With HSE06 hybrid DFT, we obtain for the (100) facet of RuRh<sub>2</sub>Pt (I-4m2) (slab thickness = 3.8 Å) a density of electronic states g(E) within roughly 0.2 eV on either side of the Fermi level of 1.156 states/eV per atom.
With HISS, we obtain for a 2D form of MoVS<sub>3</sub>Se (Pm) (layer number N = 1) a density of electronic states g(E) within roughly 0.2 eV on either side of the Fermi level of 0.263 states/eV per atom.
Calculations on the (100) facet of Mg<sub>3</sub>PdCu (Cmcm) (slab thickness = 4.5 Å) with rev-vdW-DF2 (remark: doubtful) yield a density of electronic states g(E) within roughly 0.2 eV on either side of the Fermi level of 0.502 states/eV per atom.
With r2SCAN meta-GGA, we obtain for the (001) facet of YGeBi (Cmcm) (slab thickness = 6.2 Å) (remark: doubtful) a density of electronic states g(E) within roughly 0.2 eV on either side of the Fermi level of 0.513 states/eV per atom.
Calculations on the (110) facet of Sr<sub>3</sub>Ca<sub>4</sub>Zn (P4/mmm) (slab thickness = 8.2 Å) with DFT (PBEsol) yield a density of electronic states g(E) within roughly 0.2 eV on either side of the Fermi level of 1.301 states/eV per atom.
Calculations on a (11-20) film of Sc4Pt2CuZn (about 9 Å thick ({110} on the underlying cubic axes), with Fe for the outermost Cu) with HSE06 hybrid DFT yield a density of electronic states g(E) within roughly 0.2 eV on either side of the Fermi level of 0.639 states/eV per atom.
With HSE06 hybrid DFT, we obtain for the (11-20) facet of NbCuSe<sub>2</sub> (P6<sub>3</sub>mc) (slab thickness = 5.3 Å) a density of electronic states g(E) within roughly 0.2 eV on either side of the Fermi level of 0.332 states/eV per atom.
Calculations on MgY<sub>3</sub>N (R-3c) with r2SCAN+D3(BJ) yield a density of electronic states g(E) within roughly 0.2 eV on either side of the Fermi level of 0.718 states/eV per atom.
Calculations on a (110)-oriented film of Ru<sub>2</sub>Co<sub>2</sub>NiSi<sub>10</sub> (ca. 9 Å thick, in the ordered crystal's own setting) with r2SCAN meta-GGA yield a density of electronic states g(E) within roughly 0.2 eV on either side of the Fermi level of 0.377 states/eV per atom.
Calculations on the (100) facet of BaPtGe<sub>3</sub> (I4mm) (slab thickness = 4.6 Å) with r2SCAN meta-GGA yield a density of electronic states g(E) within roughly 0.2 eV on either side of the Fermi level of 0.620 states/eV per atom.
Calculations on the (10-10) surface of Pt3Cu2 (P-3m1) (9.4 Å film) with r2SCAN+SOC yield a density of electronic states g(E) within roughly 0.2 eV on either side of the Fermi level of 0.842 states/eV per atom.
With DFT (PBEsol), we obtain for the (10-10) facet of Mg<sub>3</sub>VRh<sub>4</sub> (R-3m) (slab thickness = 5.0 Å) a density of electronic states g(E) within roughly 0.2 eV on either side of the Fermi level of 0.697 states/eV per atom.
Calculations on the (10-10) facet of Mg<sub>2</sub>ScPd<sub>2</sub> (P-3m1) (slab thickness = 11.7 Å) with HSE06 hybrid DFT yield a density of electronic states g(E) within roughly 0.2 eV on either side of the Fermi level of 0.366 states/eV per atom.
Calculations on the (100) facet of BaPd<sub>2</sub>SnSb (P4/nmm) (slab thickness = 9.3 Å) with r2SCAN meta-GGA yield a density of electronic states g(E) within roughly 0.2 eV on either side of the Fermi level of 0.639 states/eV per atom.
Calculations on the (100) facet of Sc<sub>4</sub>SbTe<sub>3</sub> (I4/mmm) (slab thickness = 14.5 Å) with r2SCAN+SOC yield a density of electronic states g(E) within roughly 0.2 eV on either side of the Fermi level of 0.620 states/eV per atom.
Calculations on a (100)-oriented film of Fe<sub>3</sub>Ir (approximately 8 Å in thickness, {0001}-oriented with respect to the parent hexagonal axes) with HISS yield a density of electronic states g(E) within roughly 0.2 eV on either side of the Fermi level of 0.224 states/eV per atom, a spin polarization near E<sub>F</sub> of -23.10 % and a maximum atom-resolved spin moment of 3.339 Bohr magnetons.